Crystal & Space group & Method & Remark & Result \\
\hline
Sr$_2$MgAsP & Cmc2$_1$ & HSE06 & - & calculated lowest direct bandgap 1.95 eV; calculated band gap including spin-orbit coupling 1.79 eV \\
rhombohedral Mg2PaS6Sc & R3 & HSE06 & - & calculated lowest direct bandgap 3.09 eV; calculated band gap including spin-orbit coupling 2.87 eV; calculated minimum direct band gap with spin-orbit coupling 2.91 eV \\
Ca2NiTa2O8 & C2/c & r2SCAN+U & - & calculated lowest direct bandgap 4.02 eV; calculated band gap including spin-orbit coupling 3.69 eV \\
BaAgNpO5 & C2/c & r2SCAN & - & calculated lowest direct bandgap 0.87 eV; calculated band gap including spin-orbit coupling 0.68 eV \\
Rb$_3$Bi$_2$Cl$_9$ & P321 & HSE06 & - & calculated lowest direct bandgap 3.94 eV; calculated band gap including spin-orbit coupling 2.78 eV; calculated minimum direct band gap with spin-orbit coupling 2.95 eV \\
Cs$_2$Rb$_5$O$_2$Br$_3$ & I4/mmm & HSE06 & - & calculated lowest direct bandgap 1.95 eV; calculated band gap including spin-orbit coupling 1.95 eV \\
monoclinic Cl6Rb3Sm & P2_1/c & HSE06 & 4f levels left out & calculated lowest direct bandgap 6.79 eV \\
Rb$_2$Ce$_3$S$_6$ & C2/m & HSE06 & - & calculated lowest direct bandgap 1.38 eV \\
C$_{12}$H$_{12}$N$_2$ & P-1 & HSE06 & - & calculated lowest direct bandgap 3.95 eV; calculated band gap including spin-orbit coupling 3.95 eV \\
LiMnVO4 & Cmcm & HSE06 & - & calculated lowest direct bandgap 3.62 eV \\
ordered Li$_2$Zr$_{0.5}$Ti$_{0.5}$O$_3$ & C2 & HSE06 & - & calculated lowest direct bandgap 5.12 eV; calculated band gap including spin-orbit coupling 5.05 eV \\
GaTeF & Pnnm & HSE06 & - & calculated lowest direct bandgap 3.05 eV; calculated band gap including spin-orbit coupling 2.68 eV; calculated minimum direct band gap with spin-orbit coupling 2.79 eV \\
AgMnCrCl$_6$ & P-31c & HSE06 & - & calculated lowest direct bandgap 2.88 eV \\
Ba$_2$PaIrO$_6$ & Fm-3m & HSE06 & - & calculated lowest direct bandgap 3.15 eV; calculated band gap including spin-orbit coupling 2.88 eV; calculated minimum direct band gap with spin-orbit coupling 2.88 eV \\
BaBi$_2$F$_{12}$ & P-1 & GW (G0W0 from r2SCAN) & - & calculated lowest direct bandgap 6.53 eV; renormalisation factor Z at the valence-band maximum 0.74; Z$_{CBM}$ 0.82; calculated band gap including spin-orbit coupling 6.56 eV; calculated minimum direct band gap with spin-orbit coupling 6.56 eV \\
CsTm5Te8 & C2/m & HSE06 & 4f levels left out & calculated lowest direct bandgap 1.62 eV; calculated band gap including spin-orbit coupling 1.15 eV; calculated minimum direct band gap with spin-orbit coupling 1.36 eV \\